{"compound": "aqueous [Ni(SO4)(H2O)5] complex", "system": "octahedral, triplet, ligand bound by 1 sulfuryl O; ligand, in any protonation state: sulfate", "method": "B3LYP-D4/C-PCM with 12 explicit outer waters", "mean bond length from Ni to the ligand's sulfuryl O [Å]": 2.078, "⟨r(Ni–OH2)⟩ [Å]": 2.100, "number of solute–H···OH₂ hydrogen bonds to the outer waters": 7, "H-bond count with outer waters (solute as acceptor)": 8}